Calculated properties

crystal, symmetry, case, functional, remark, result
cubic Pt3Al(311) surface, -, 4.7 Å film, HISS, -, mean density of states in a window of roughly ±0.2 eV centred on EF 0.309 states/eV per atom
Hf3Zr3GaSb2, P-62m, "(10-10) surface, 19.5 Å film", HSE, -, mean density of states in a window of roughly ±0.2 eV centred on EF 0.538 states/eV per atom
intermetallic Pd2Au2AgCu2(001) surface, #12, 5.9 Å film, optB88-vdW, doubtful, mean density of states in a window of roughly ±0.2 eV centred on EF 0.364 states/eV per atom
Sc3PTe, #11, -, HSE, -, mean density of states in a window of roughly ±0.2 eV centred on EF 0.573 states/eV per atom
intermetallic MoRh5Ga4(101) surface, #123, 11.3 Å film, GGA-PBEsol, -, mean density of states in a window of roughly ±0.2 eV centred on EF 0.529 states/eV per atom
intermetallic SrMgLaIn(110) surface, #99, 5.6 Å film, MVS, -, mean density of states in a window of roughly ±0.2 eV centred on EF 0.914 states/eV per atom
intermetallic RhPtCu2(11-20) surface, #160, 6.6 Å film, HSE12, doubtful, mean density of states in a window of roughly ±0.2 eV centred on EF 0.384 states/eV per atom
Ru3RhCo3, R3m, "(11-20) surface, 5.2 Å film", r²SCAN, -, mean density of states in a window of roughly ±0.2 eV centred on EF 1.202 states/eV per atom; electron spin polarization in an energy window around EF 6.35 %; maximum local spin moment 2.092 Bohr magnetons
Zr3Zn4In2, C2/m, -, mBEEF, -, mean density of states in a window of roughly ±0.2 eV centred on EF 0.417 states/eV per atom
tin cadmium selenide (SnCdSe2), #123, "(110) facet, 11.6 Å film", GGA-PBEsol, -, mean density of states in a window of roughly ±0.2 eV centred on EF 0.191 states/eV per atom
intermetallic Mn3Pt2Ni5(110) surface, #47, 6.3 Å film, HSE03, -, mean density of states in a window of roughly ±0.2 eV centred on EF 0.316 states/eV per atom; electron spin polarization in an energy window around EF -13.82 %; maximum local spin moment 4.248 Bohr magnetons
CaPdPtGe2, I-4m2, "(100) surface, 6.4 Å film", r2SCAN+SOC, -, mean density of states in a window of roughly ±0.2 eV centred on EF 0.370 states/eV per atom